Simulation summary

r²SCAN gives an O atom (bonded to 2 Ga and 1 Zn; 3.45 Å from the defect) at an O vacancy (charge +2; the missing O was bonded to 1 In and 2 Ga; nearest metals Ga at 1.9 Å, Ga at 2.2 Å, In at 2.3 Å, Zn at 2.8 Å and Zn at 2.9 Å) in amorphous InGaZnO4 (remark: not checked against measurements; a learned potential made the glass; without the cell's charged background, about 0.2 eV higher per unit of positive charge; with the core hole its sign may differ) an initial-state chemical shift of the O 1s binding energy from its mean in the defect-free film of 0.49 eV and an initial-state O 1s core-level shift (CLS) from the same atom's binding energy in the pristine structure of 0.28 eV.